formula	symmetry	method	E<sub>g</sub> (r2SCAN, no SOC) [eV]
Ba<sub>6</sub>SbAs<sub>2</sub>P	P2<sub>1</sub>/c	r2SCAN	1.11
Ba<sub>3</sub>BP<sub>3</sub>O<sub>12</sub>	Ibca	r2SCAN	5.80